Relaxed structures from a DFT study of interstitial Zn at the Sb core of the 90° Shockley partial in GaSb (F-43m)

They can include metastable forms and reference structures, such as a clean host or a free molecule. Learned potentials proposed many of the starting structures, and made any amorphous part.

The defect in the dipole's cell (Ga288Sb288Zn, charge +2), relaxed in r2SCAN:
577
Lattice="21.2393 -21.3152 0.0118 23.7565 21.3152 -0.032 0 0 17.3492" pbc="T T T"
Sb 22.12 -18.207 0.016
Ga 24.598 -17.308 0.016
Sb 24.481 -14.652 0.01
Sb 16.972 -14.635 0.013
Ga 19.481 -13.748 0.015
Ga 26.949 -13.721 0.003
Sb 11.878 -11.089 0.019
Sb 19.44 -11.085 0.01
Sb 26.911 -11.08 -0.001
Ga 21.948 -10.206 0.006
Sb 21.979 -7.544 0.005
Ga 24.485 -6.657 0
Ga 31.907 -6.724 0.01
Ga 9.309 -6.621 0.017
Ga 16.98 -6.646 0.001
Sb 31.94 -4.079 0.004
Sb 39.188 -4.069 -0.002
Sb 9.22 -3.953 0.019
Sb 24.603 -3.994 -0.001
Ga 4.16 -3.105 0.019
Ga 19.651 -3.108 -0.001
Sb 20.006 -0.458 -0.001
Sb 41.356 -0.467 -0.017
Ga 1.254 0.453 0.026
Sb 22.856 3.105 -0.006
Sb 38.353 3.082 -0.016
Sb 15.523 3.232 -0.001
Ga 33.061 3.913 0.039
Ga 25.381 4.009 -0.009
Ga 40.855 4.021 -0.009
Ga 17.999 4.057 -0.002
Sb 33.094 6.607 0.014
Sb 18.071 6.691 0.004
Sb 25.504 6.667 -0.005
Ga 28.026 7.545 -0.001
Ga 35.621 7.533 -0.016
Ga 20.555 7.567 -0.005
Sb 13.123 10.184 -0.017
Sb 20.578 10.216 0.001
Sb 28.068 10.211 -0.002
Ga 15.61 11.046 0.021
Ga 23.068 11.104 -0.009
Ga 30.584 11.097 0.01
Sb 23.032 13.761 -0.013
Sb 30.561 13.769 -0.004
Ga 18.046 14.596 -0.006
Ga 25.525 14.653 -0.011
Sb 25.419 17.313 -0.019
Ga 20.397 18.183 -0.009
Sb 3.79 -0.446 0.095
Ga 8.602 0.434 0.081
Sb 15.581 13.683 0.059
Ga 34.434 -3.284 0.16
Ga 14.95 0.672 0.332
Sb 34.896 -0.704 0.612
Ga 12.66 0.662 1.34
Sb 13.23 -3.86 2.006
Sb 37.561 -0.582 1.984
Sb 11.877 3.152 2.028
Sb 30.625 -11.099 2.145
Ga 13.174 -6.551 2.097
Ga 15.855 -3.046 2.142
Sb 31.031 -0.527 2.1
Sb 23.723 -0.444 2.149
Ga 26.275 0.458 2.093
Ga 42.561 0.467 2.132
Sb 26.636 3.104 2.148
Ga 36.942 3.904 2.127
Ga 7.035 4.057 2.123
Ga 14.292 4.143 2.132
Ga 9.418 7.587 2.102
Sb 21.668 17.277 2.142
Ga 24.137 18.189 2.148
Sb 23.814 20.851 2.149
Sb 18.387 -18.206 2.181
Ga 20.876 -17.296 2.188
Sb 20.745 -14.643 2.18
Sb 28.186 -14.62 2.154
Ga 15.662 -13.789 2.183
Ga 23.238 -13.758 2.176
Sb 15.651 -11.102 2.174
Sb 23.193 -11.101 2.171
Ga 33.126 -10.285 2.16
Ga 10.621 -10.161 2.193
Ga 18.173 -10.207 2.182
Ga 25.682 -10.207 2.172
Sb 33.11 -7.658 2.165
Sb 25.705 -7.555 2.168
Sb 10.636 -7.464 2.181
Sb 18.209 -7.533 2.187
Ga 20.736 -6.658 2.176
Ga 28.198 -6.682 2.159
Sb 5.462 -3.968 2.197
Sb 20.861 -3.993 2.182
Sb 28.285 -4.027 2.159
Ga 30.782 -3.185 2.179
Ga 37.979 -3.218 2.187
Ga 23.387 -3.095 2.166
Ga 7.971 -3.024 2.23
Sb 16.407 -0.429 2.241
Ga 18.898 0.449 2.198
Sb 4.596 3.103 2.174
Sb 19.152 3.105 2.169
Ga 21.648 4.002 2.165
Ga 29.207 3.962 2.156
Sb 29.297 6.639 2.159
Sb 36.884 6.603 2.151
Sb 21.767 6.66 2.165
Sb 14.352 6.755 2.169
Ga 31.84 7.504 2.198
Ga 16.849 7.56 2.173
Ga 24.266 7.56 2.163
Sb 16.854 10.195 2.186
Sb 24.309 10.221 2.164
Sb 31.869 10.2 2.177
Ga 19.332 11.09 2.168
Ga 26.815 11.113 2.164
Sb 19.293 13.74 2.167
Sb 26.793 13.778 2.162
Ga 21.775 14.625 2.156
Ga 29.302 14.679 2.168
Ga 35.586 -6.811 2.265
Ga 5.09 0.459 2.251
Sb 34.29 3.007 2.27
Sb 35.552 -4.18 2.351
Sb 7.677 -0.36 2.415
Ga 33.461 0.445 2.509
Sb 12.67 -0.378 3.871
Zn 36.085 1.028 3.894
Ga 12.075 -2.976 4.227
Ga 38.91 0.395 4.201
Ga 10.678 4.103 4.227
Sb 16.954 -14.678 4.348
Sb 24.478 -14.653 4.345
Ga 19.468 -13.777 4.347
Ga 26.958 -13.765 4.338
Sb 19.437 -11.11 4.343
Sb 26.905 -11.118 4.335
Ga 14.391 -10.159 4.331
Ga 21.945 -10.222 4.34
Ga 29.389 -10.248 4.319
Sb 21.981 -7.56 4.338
Sb 29.382 -7.613 4.327
Sb 14.41 -7.465 4.304
Ga 31.882 -6.83 4.332
Ga 24.482 -6.66 4.334
Sb 31.886 -4.21 4.336
Sb 24.602 -4.002 4.329
Ga 19.616 -3.085 4.346
Ga 27.105 -3.11 4.327
Sb 27.38 -0.456 4.302
Sb 41.431 -0.502 4.303
Ga 29.878 0.422 4.273
Ga 1.262 0.459 4.335
Sb 30.433 3.048 4.349
Sb 38.247 3.041 4.317
Sb 15.442 3.103 4.277
Sb 22.87 3.106 4.329
Sb 8.205 3.225 4.325
Ga 17.928 3.985 4.331
Ga 25.396 4.005 4.319
Ga 40.824 3.963 4.311
Sb 18.039 6.641 4.34
Sb 10.655 6.734 4.257
Sb 25.518 6.67 4.325
Ga 20.529 7.534 4.331
Ga 35.624 7.513 4.338
Ga 13.131 7.599 4.336
Ga 28.041 7.56 4.322
Sb 13.12 10.223 4.339
Sb 20.564 10.189 4.332
Sb 28.091 10.234 4.326
Ga 23.053 11.09 4.333
Ga 30.613 11.141 4.336
Sb 23.019 13.747 4.331
Sb 30.624 13.831 4.329
Ga 18.059 14.614 4.341
Ga 25.511 14.639 4.328
Sb 25.394 17.298 4.323
Ga 20.459 18.158 4.326
Sb 22.127 -18.204 4.355
Ga 24.605 -17.303 4.354
Sb 11.878 -11.103 4.355
Ga 16.955 -6.609 4.352
Ga 9.39 -6.502 4.359
Sb 39.233 -4.046 4.356
Sb 17.045 -3.935 4.361
Sb 9.414 -3.79 4.361
Ga 4.127 -3.119 4.355
Sb 3.77 -0.457 4.356
Sb 19.983 -0.437 4.418
Ga 15.154 0.431 4.391
Ga 22.531 0.455 4.353
Sb 33.092 6.586 4.396
Ga 15.622 11.041 4.363
Sb 15.606 13.672 4.399
Ga 34.302 -3.258 4.508
Ga 33.049 3.887 4.451
Ga 8.79 0.658 4.682
Sb 33.856 -0.642 4.978
Ga 11.072 0.647 5.693
Sb 31.17 -0.658 6.296
Sb 37.724 -0.493 6.406
Sb 11.827 3.136 6.375
Ga 9.428 7.576 6.444
Sb 18.365 -18.212 6.526
Ga 20.862 -17.306 6.523
Sb 20.736 -14.651 6.521
Sb 28.185 -14.61 6.523
Ga 23.232 -13.767 6.516
Ga 15.703 -13.742 6.513
Sb 15.672 -11.072 6.495
Sb 23.185 -11.11 6.512
Sb 30.63 -11.101 6.485
Ga 10.621 -10.167 6.524
Ga 18.192 -10.197 6.508
Ga 25.674 -10.22 6.501
Ga 33.119 -10.248 6.517
Sb 25.692 -7.57 6.504
Sb 33.11 -7.62 6.524
Sb 10.635 -7.471 6.524
Sb 18.226 -7.534 6.502
Ga 20.748 -6.658 6.504
Ga 28.185 -6.71 6.498
Ga 13.168 -6.555 6.493
Sb 28.248 -4.067 6.501
Sb 5.436 -4.001 6.514
Sb 20.874 -3.998 6.5
Sb 13.217 -3.861 6.479
Ga 30.731 -3.245 6.48
Ga 37.974 -3.164 6.508
Ga 23.398 -3.101 6.5
Ga 7.934 -3.049 6.509
Sb 23.741 -0.451 6.51
Ga 26.247 0.475 6.487
Ga 42.584 0.464 6.489
Sb 4.595 3.118 6.514
Sb 19.128 3.093 6.504
Sb 26.618 3.118 6.497
Ga 14.311 4.004 6.462
Ga 21.638 3.988 6.493
Ga 29.17 4.001 6.487
Ga 37.036 4.006 6.535
Ga 7.046 4.069 6.521
Sb 14.332 6.654 6.484
Sb 21.761 6.651 6.5
Sb 29.281 6.665 6.499
Sb 36.949 6.67 6.505
Ga 16.82 7.526 6.507
Ga 24.265 7.545 6.494
Ga 31.818 7.538 6.533
Sb 16.845 10.17 6.528
Sb 24.306 10.207 6.499
Sb 31.861 10.221 6.512
Ga 19.328 11.063 6.499
Ga 26.812 11.094 6.496
Sb 19.301 13.712 6.496
Sb 26.782 13.758 6.495
Ga 21.777 14.625 6.506
Ga 29.288 14.652 6.493
Sb 21.678 17.281 6.509
Ga 24.147 18.199 6.5
Sb 23.865 20.867 6.499
Ga 35.595 -6.783 6.568
Sb 35.567 -4.148 6.626
Ga 15.809 -3.009 6.552
Sb 7.343 -0.432 6.615
Ga 4.865 0.457 6.562
Ga 18.672 0.451 6.578
Sb 34.523 3.06 6.616
Sb 16.072 -0.348 6.734
Ga 35.278 0.495 6.91
Sb 11.068 -0.412 8.206
Ga 30.097 0.445 8.532
Sb 14.443 -7.516 8.639
Ga 11.723 -3.007 8.554
Sb 27.52 -0.455 8.598
Sb 41.4 -0.472 8.645
Ga 38.919 0.444 8.558
Sb 30.461 3.085 8.632
Ga 10.693 4.085 8.559
Sb 10.646 6.713 8.61
Ga 13.134 7.554 8.648
Sb 22.123 -18.205 8.697
Ga 24.601 -17.305 8.693
Sb 16.971 -14.636 8.688
Sb 24.485 -14.649 8.685
Ga 19.48 -13.749 8.691
Ga 26.952 -13.716 8.678
Sb 11.878 -11.094 8.696
Sb 19.44 -11.086 8.685
Sb 26.916 -11.074 8.673
Ga 14.402 -10.195 8.669
Ga 21.948 -10.206 8.68
Ga 29.41 -10.209 8.654
Sb 29.425 -7.563 8.666
Sb 21.979 -7.544 8.68
Ga 24.485 -6.656 8.675
Ga 31.917 -6.7 8.686
Ga 9.308 -6.62 8.692
Ga 16.979 -6.647 8.674
Sb 31.963 -4.051 8.68
Sb 39.209 -4.1 8.657
Sb 9.219 -3.952 8.695
Sb 17.101 -3.984 8.668
Sb 24.603 -3.995 8.675
Ga 4.161 -3.106 8.701
Ga 19.65 -3.108 8.673
Ga 27.112 -3.097 8.664
Sb 20.005 -0.459 8.672
Ga 1.27 0.456 8.739
Ga 22.516 0.459 8.655
Sb 8.269 3.111 8.661
Sb 22.856 3.107 8.668
Sb 38.352 3.067 8.682
Sb 15.523 3.232 8.673
Ga 33.063 3.898 8.73
Ga 25.381 4.009 8.665
Ga 40.849 4.02 8.672
Ga 17.999 4.057 8.671
Sb 33.095 6.596 8.689
Sb 18.071 6.691 8.677
Sb 25.503 6.668 8.67
Ga 28.026 7.545 8.672
Ga 35.621 7.526 8.67
Ga 20.554 7.568 8.668
Sb 13.124 10.183 8.654
Sb 20.577 10.217 8.674
Sb 28.067 10.211 8.672
Ga 15.609 11.05 8.692
Ga 23.069 11.101 8.67
Ga 30.584 11.095 8.683
Sb 15.581 13.689 8.729
Sb 23.033 13.757 8.674
Sb 30.56 13.768 8.671
Ga 18.057 14.574 8.658
Ga 25.526 14.651 8.668
Sb 25.421 17.311 8.668
Ga 20.409 18.175 8.665
Ga 34.464 -3.254 8.848
Sb 3.799 -0.447 8.788
Ga 8.6 0.434 8.758
Ga 14.95 0.671 9.005
Sb 34.99 -0.677 9.358
Ga 12.661 0.661 10.013
Sb 37.621 -0.657 10.59
Sb 13.23 -3.86 10.68
Sb 11.878 3.151 10.701
Sb 28.186 -14.62 10.828
Ga 23.24 -13.754 10.85
Sb 15.648 -11.106 10.847
Sb 23.196 -11.098 10.845
Sb 30.625 -11.1 10.818
Ga 33.126 -10.289 10.831
Ga 25.685 -10.203 10.845
Sb 33.112 -7.663 10.834
Sb 25.71 -7.55 10.842
Ga 28.205 -6.673 10.831
Ga 13.174 -6.551 10.771
Sb 28.298 -4.017 10.831
Ga 38.001 -3.272 10.842
Ga 23.384 -3.095 10.839
Ga 15.855 -3.046 10.816
Sb 31.087 -0.498 10.776
Sb 23.713 -0.443 10.825
Ga 26.259 0.46 10.768
Ga 42.517 0.47 10.836
Sb 19.151 3.106 10.843
Sb 26.632 3.105 10.823
Ga 36.927 3.859 10.84
Ga 21.646 4.004 10.839
Ga 29.203 3.966 10.83
Ga 7.037 4.057 10.799
Ga 14.293 4.142 10.806
Sb 29.295 6.641 10.834
Sb 36.881 6.569 10.829
Sb 21.765 6.662 10.84
Sb 14.352 6.754 10.842
Ga 9.418 7.586 10.776
Ga 16.849 7.56 10.845
Ga 24.265 7.559 10.839
Sb 24.309 10.219 10.843
Sb 31.869 10.199 10.849
Ga 19.333 11.087 10.844
Ga 26.814 11.112 10.839
Sb 19.291 13.736 10.845
Sb 26.794 13.777 10.84
Ga 21.769 14.633 10.839
Ga 29.303 14.678 10.844
Sb 21.655 17.288 10.833
Ga 24.127 18.192 10.829
Sb 23.783 20.853 10.843
Sb 18.388 -18.194 10.861
Ga 20.879 -17.292 10.863
Sb 20.747 -14.639 10.855
Ga 15.652 -13.795 10.856
Ga 10.621 -10.161 10.867
Ga 18.17 -10.208 10.855
Sb 10.636 -7.463 10.855
Sb 18.208 -7.534 10.86
Ga 35.588 -6.818 10.941
Ga 20.734 -6.659 10.85
Sb 5.463 -3.97 10.877
Sb 20.859 -3.993 10.856
Ga 30.793 -3.156 10.851
Ga 7.972 -3.024 10.907
Sb 16.407 -0.428 10.915
Ga 18.898 0.449 10.872
Ga 5.096 0.46 10.938
Sb 4.598 3.103 10.851
Ga 31.839 7.503 10.871
Sb 16.854 10.195 10.857
Sb 35.557 -4.188 11.033
Sb 34.28 3.007 10.952
Sb 7.681 -0.36 11.094
Ga 33.535 0.44 11.26
Sb 12.672 -0.378 12.545
Ga 12.077 -2.976 12.901
Sb 41.226 -0.465 12.939
Ga 29.867 0.438 12.907
Ga 38.648 0.449 12.886
Ga 10.679 4.101 12.902
Sb 10.654 6.732 12.931
Sb 22.127 -18.203 13.03
Ga 24.605 -17.303 13.029
Sb 24.476 -14.654 13.019
Sb 16.966 -14.65 13.019
Ga 19.477 -13.76 13.02
Ga 26.956 -13.768 13.012
Sb 11.88 -11.104 13.027
Sb 19.442 -11.098 13.017
Sb 26.901 -11.121 13.009
Ga 29.385 -10.256 12.993
Ga 14.391 -10.16 13.005
Ga 21.949 -10.215 13.014
Sb 21.983 -7.554 13.012
Sb 29.376 -7.623 12.999
Sb 14.41 -7.466 12.978
Ga 31.877 -6.854 13.001
Ga 24.485 -6.658 13.007
Ga 16.954 -6.609 13.026
Ga 9.391 -6.502 13.033
Sb 31.873 -4.238 12.995
Sb 39.211 -4.067 13.041
Sb 24.602 -4 13.002
Sb 17.044 -3.935 13.036
Sb 9.417 -3.79 13.035
Ga 4.123 -3.118 13.031
Ga 19.615 -3.085 13.021
Ga 27.106 -3.109 12.994
Sb 3.758 -0.457 13.034
Sb 27.375 -0.454 12.971
Ga 1.246 0.458 13.018
Ga 22.524 0.456 13.029
Sb 15.442 3.104 12.952
Sb 22.867 3.107 13.004
Sb 30.431 3.057 13.023
Sb 38.317 3.095 12.99
Sb 8.206 3.224 13
Ga 17.928 3.986 13.005
Ga 25.393 4.006 12.993
Ga 40.839 4.006 12.985
Sb 18.039 6.642 13.014
Sb 25.518 6.67 13
Ga 20.528 7.536 13.008
Ga 35.624 7.511 13.005
Ga 13.13 7.594 13.01
Ga 28.04 7.56 12.997
Sb 13.117 10.218 13.012
Sb 20.561 10.192 13.011
Sb 28.092 10.234 13.001
Ga 15.621 11.028 13.037
Ga 23.051 11.092 13.009
Ga 30.614 11.141 13.008
Sb 23.014 13.751 13.009
Sb 30.626 13.831 13.003
Ga 18.053 14.599 13.023
Ga 25.508 14.64 13.004
Sb 25.389 17.3 13
Ga 20.408 18.198 12.995
Sb 19.979 -0.436 13.094
Ga 15.155 0.431 13.066
Ga 33.049 3.9 13.123
Sb 33.088 6.595 13.071
Sb 15.602 13.655 13.073
Ga 34.284 -3.295 13.196
Ga 8.796 0.659 13.358
Sb 33.786 -0.701 13.702
Ga 11.077 0.648 14.369
Sb 31.143 -0.68 14.928
Ga 30.732 -3.28 15.143
Sb 37.647 -0.495 15.122
Ga 42.476 0.453 15.123
Sb 11.829 3.137 15.05
Ga 14.312 4.006 15.138
Ga 9.427 7.572 15.118
Sb 18.36 -18.205 15.191
Ga 20.859 -17.307 15.195
Sb 20.734 -14.65 15.194
Sb 28.183 -14.612 15.197
Ga 23.23 -13.768 15.191
Ga 15.701 -13.742 15.186
Sb 15.671 -11.071 15.17
Sb 23.183 -11.11 15.186
Sb 30.627 -11.106 15.16
Ga 33.117 -10.258 15.192
Ga 10.622 -10.166 15.194
Ga 18.191 -10.196 15.183
Ga 25.673 -10.222 15.175
Sb 25.69 -7.571 15.177
Sb 33.105 -7.633 15.197
Sb 10.636 -7.47 15.197
Sb 18.226 -7.533 15.177
Ga 35.593 -6.808 15.245
Ga 20.748 -6.658 15.179
Ga 28.184 -6.715 15.171
Ga 13.17 -6.555 15.167
Sb 28.242 -4.071 15.17
Sb 5.438 -4.001 15.186
Sb 20.873 -3.998 15.174
Sb 13.219 -3.862 15.154
Ga 37.952 -3.159 15.188
Ga 23.398 -3.101 15.173
Ga 7.936 -3.05 15.182
Ga 15.81 -3.009 15.228
Sb 23.738 -0.451 15.183
Ga 4.869 0.457 15.23
Ga 26.243 0.477 15.156
Sb 4.595 3.117 15.188
Sb 19.127 3.094 15.18
Sb 26.614 3.119 15.171
Ga 21.637 3.988 15.169
Ga 29.164 4.003 15.159
Ga 37.03 3.997 15.184
Ga 7.047 4.068 15.196
Sb 14.332 6.655 15.16
Sb 21.76 6.651 15.175
Sb 29.28 6.667 15.175
Sb 36.946 6.663 15.171
Ga 16.82 7.525 15.183
Ga 24.265 7.544 15.169
Ga 31.815 7.546 15.206
Sb 16.844 10.167 15.204
Sb 24.306 10.206 15.172
Sb 31.861 10.227 15.187
Ga 19.326 11.068 15.18
Ga 26.812 11.094 15.171
Sb 19.293 13.719 15.183
Sb 26.783 13.758 15.168
Ga 21.764 14.643 15.174
Ga 29.29 14.651 15.166
Sb 21.653 17.304 15.17
Ga 24.13 18.205 15.169
Sb 23.792 20.868 15.153
Sb 35.56 -4.178 15.305
Sb 7.346 -0.432 15.287
Ga 18.671 0.452 15.255
Sb 34.513 3.064 15.286
Sb 16.071 -0.348 15.41
Ga 35.199 0.485 15.582
Sb 11.069 -0.412 16.881
Ga 11.724 -3.007 17.228
Ga 30.104 0.448 17.196
Ga 10.693 4.085 17.234
Ga 14.403 -10.194 17.344
Ga 29.405 -10.218 17.329
Sb 29.414 -7.574 17.341
Sb 14.444 -7.514 17.315
Sb 17.102 -3.983 17.344
Ga 27.113 -3.101 17.337
Sb 27.526 -0.457 17.258
Ga 22.519 0.457 17.331
Ga 38.863 0.451 17.26
Sb 8.269 3.111 17.335
Sb 30.462 3.088 17.3
Sb 10.646 6.713 17.286
Ga 13.133 7.555 17.324
